Computed values

At the r2SCAN level, orthorhombic La4Ir2Sn [Cmcm] shows a ρλ figure of merit along the worst transport axis of 46.4 ×10⁻¹⁶ Ω m². At the r2SCAN level, trigonal RaNiIO6 [P312] shows a spin splitting between the valence band edges of 0.58 eV and a spin splitting between the conduction band edges of 1.01 eV. According to r2SCAN, LaAu2Sn [P63/mmc] has a mean atoms-in-molecules (AIM) charge on La of 1.69 e, a mean atoms-in-molecules (AIM) charge on Au of -0.92 e and a mean atoms-in-molecules (AIM) charge on Sn of 0.15 e. According to r2SCAN, tetragonal BaMg2PtAl [P4/mmm] has a Ba-5d N(E_F) per eV per Ba atom of 0.46, a Pt-5d N(E_F) per eV per Pt atom of 0.13 and an Al-3p N(E_F) per eV per Al atom of 0.24. At the r2SCAN level, MgTiWO6 [P-31c] shows an electron effective mass for density of states calculations of 14 m_e, an effective density of states in the conduction band at 300 K of 1.2e+21 cm⁻³, an E_CB2 − E_CB1 of 0.00 eV, a hole effective mass m_h* of 2.0 m_e, a valence-band density-of-states effective mass of 6.7 m_e and a hole effective density of states (Nv) at 300 K of 4.4e+20 cm⁻³. At the r2SCAN level, monoclinic LaBeTiN3 [P2_1/m] shows a [101] hole mass of 0.36 m_e, a hole effective mass along [010] of 2.1 m_e and an effective mass of holes at an angle of 2° to [10−1] of 3.8 m_e. At the HSE06 level, orthorhombic In2S3 [Imm2] shows a calculated E_g^dir of 1.89 eV and a calculated band-gap energy (incl. SOC) of 1.83 eV. In the lab, In2S3 (I41/amd) shows a band gap of 2.1 eV. In the lab, In2S3 (β, I41/amd) shows a smallest direct gap of 2.0 eV (300 K, optical). According to r²SCAN+U, rhombohedral Cs2LiCr3F12 [R-3m] has an electron band mass of 3.90 m_e. According to HSE06, tetragonal Na2CuPS4 [I-4] has a calculated band gap of 3.38 eV. At the r2SCAN level, tetragonal AgGaAl6 [P4/mmm] shows a distance between nearest aluminum atoms of 2.70 Å and a nearest-neighbour Ag–Ga distance of 2.73 Å. According to r²SCAN+rVV10, orthorhombic BaCuAmSe3 [Cmcm] has a nearest-neighbour Cu–Se distance of 2.45 Å, a nearest-neighbour Am–Se distance of 2.85 Å and a nearest-neighbour Ba–Se distance of 3.26 Å. At the r2SCAN level, CaLaGa3 [Cmcm] shows an imaginary part of the interband dielectric function at 3 eV of 10 and an imaginary part of the interband dielectric function at 5 eV of 8.4. At the r2SCAN level, tetragonal ScAu8 [I4/mmm] shows a modulus of rigidity (G) of 17.4 GPa, a modulus of elasticity of 50.3 GPa, a lateral contraction ratio ν of 0.44, a ρ of 16.8 g/cm3, a hydrostatic bulk modulus of 142 GPa and a universal anisotropic index of 0.99. According to r2SCAN, tetragonal Ir2ZrAl [I4/mmm] has a 5d-projected electron count per Ir site in the occupied bands of 8.0, a centre of gravity of the occupied Ir 5d states with respect to the Fermi energy of -3.29 eV, a 4d-projected electron count per Zr site in the occupied bands of 3.0, a centre of gravity of the occupied Zr 4d states with respect to the Fermi energy of -3.67 eV, a 3p-projected electron count per Al site in the occupied bands of 2.3 and a centre of gravity of the occupied Al 3p states with respect to the Fermi energy of -4.14 eV. At the r2SCAN level, BaAlIrO6 [P312] shows a nearest-neighbour Al–O distance of 1.90 Å, a nearest-neighbour Ir–O distance of 1.90 Å and a nearest-neighbour Ba–O distance of 2.69 Å. According to r²SCAN+rVV10, cubic Cs2ReI6 [Fm-3m] has a separation of the two highest valence bands in the VBM spin channel of 0.00 eV.